Calculated properties

PBEsol gives O atoms dispersed at random in the lattice interstices of Rh (Fm-3m) (N_defects/N_sites = 5.8/100) a d_min(O–O) of 2.64 Å, a minimum interatomic distance r_min for O-Rh pairs of 1.88 Å and a d_min(Rh–Rh) of 2.42 Å.

PBEsol gives O randomly substituted for N in TaN (P-6m2) (defect-to-lattice-site ratio 5.9:100, corresponding to 12% of the nitrogen positions) a d_min(O–O) of 2.86 Å, a minimum interatomic distance r_min for O-N pairs of 2.86 Å, a minimum interatomic distance r_min for O-Ta pairs of 2.21 Å, a d_min(N–N) of 2.87 Å, a minimum interatomic distance r_min for N-Ta pairs of 2.17 Å and a d_min(Ta–Ta) of 2.82 Å.

PBEsol predicts that O atoms dispersed at random in the lattice interstices of NbSi2 (P6222) (N_defects/N_sites = 3.2/100) has a d_min(O–O) of 2.39 Å, a minimum interatomic distance r_min for O-Nb pairs of 2.04 Å, a minimum interatomic distance r_min for O-Si pairs of 1.65 Å, a d_min(Nb–Nb) of 3.08 Å, a minimum interatomic distance r_min for Nb-Si pairs of 2.34 Å and a d_min(Si–Si) of 2.33 Å.

PBEsol gives randomly placed interstitial O atoms in RuAl (Pm-3m) (2.8 per 100 lattice sites) a d_min(O–O) of 2.73 Å, a minimum interatomic distance r_min for O-Al pairs of 1.79 Å, a minimum interatomic distance r_min for O-Ru pairs of 2.12 Å, a d_min(Al–Al) of 2.50 Å, a minimum interatomic distance r_min for Al-Ru pairs of 2.43 Å and a d_min(Ru–Ru) of 2.70 Å.